Calculated properties

transition state for gas-phase ligand exchange between MoOCl4 and SiH2I2 to give MoOCl3I and SiH2ClI, singlet reaction channel | ωB97X-D3(BJ) | distance between the Si and Cl atoms of the bond being made 2.27 angstrom | Si–Cl Mayer bond order (forming bond) 0.75
quartz (SiO2) (P3_221, no. 154), complex of the F interstitial and F on the O site (F_{i}–F_{O}), charge -1, spin 1/2, about C1 symmetry, nucleus: O with 2 Si at 1.61 to 1.65 Å, 1.65 Å from the atom with the most spin | DD-PBE0 on HSE06 geometries (remark: this charge is never the stable one) | ¹⁷O isotropic hyperfine coupling constant -55.2 MHz | anisotropic ¹⁷O hyperfine coupling constant b (A∥ = a + 2b) -4.16 MHz | quadrupolar coupling constant χ of oxygen-17 -5.82 MHz | site spin magnetisation (Voronoi-cell integration) 0.027 electrons
HfO2 (Pca21), Al on Hf's site next to a vacancy of O, in its lowest form at each charge | r²SCAN (remark: not checked against measurements) | minimum eigenvalue of the elastic dipole tensor P(q = -1), electron chemical potential at the VBM (positive for a defect that expands the host) -14.5 eV | intermediate principal double-force moment of the defect (elastic dipole, positive = expansive), charge -1, Fermi level at the top of the valence band -10.8 eV | elastic dipole tensor, max. principal value (q = -1, EF at VBM, > 0 for expansion) 0.3 eV
gaseous WCl5(OH)⁺, doublet, cation of: pentachloro(hydroxo)tungsten | ωB97X-D3(BJ) | distance from the W centre to the nearest ligand Cl atom 2.194 angstrom | longest center-to-ligand W–Cl distance 2.442 angstrom | d(W–O) 1.810 angstrom | smallest Cl–W–Cl bond angle 63 deg | max. bond angle Cl-W-Cl 158 deg | minimum Cl-W-O angle 84 deg